DFT results

| compound | symmetry | system | functional | DOS within ~0.2 eV of E_F [states/eV per atom] |
|---|---|---|---|---|
| intermetallic SrCuGa2Al(100) surface | I-4m2, #119 | film thickness 10.5 Å | DFT (PBEsol) | 0.496 |